Simulation summary

Task: estimate the r2SCAN+rVV10 result for the reaction [C5H13O2Si]* + Ru(dmbd)(CO)3 → [C5H13O2Si]Ru(dmbd)(CO)2* + CO (Ru(dmbd)(CO)3 = tricarbonyl(2,3-dimethylbutadiene)ruthenium) at a full inhibitor layer of trimethoxy(propyl)silane (bound by Si(nPr)(OMe)3 + H* → SiC5H13O2* + CH4O; 2.8 per nm²), less one molecule per cell, on a-SiO2 slab with 4.1 surface OH per nm² (A = 1.45 nm² per cell) (remark: an unconfirmed saddle; one patch of a glass that a learned potential made; the slab has a lower form).
Answer: Bader charge of the reacting O atom at the transition state -1.41 e, Bader charge of the reacting Ru atom at the transition state 0.87 e and Bader charge of the reacting C atom at the transition state 1.08 e

Task: estimate the r2SCAN+rVV10 result for the reaction Mo(MeCp)(CO)2(NO) → Mo(MeCp)(CO)(NO)* + CO (Mo(MeCp)(CO)2(NO) = dicarbonyl(methylcyclopentadienyl)(nitrosyl)molybdenum) at a full inhibitor layer of (dimethylamino)trimethylsilane (bound by SiMe3(NMe2) + H* → SiC3H9* + C2H7N; 2.7 per nm²) on a-Al2O3 slab with 7.2 surface OH per nm² (A = 1.11 nm² per cell) (remark: an unconfirmed saddle; one patch of a glass that a learned potential made; the slab has a lower form).
Answer: Bader charge of the reacting O atom at the transition state -1.45 e, Bader charge of the reacting Mo atom at the transition state 1.59 e and Bader charge of the reacting C atom at the transition state 1.12 e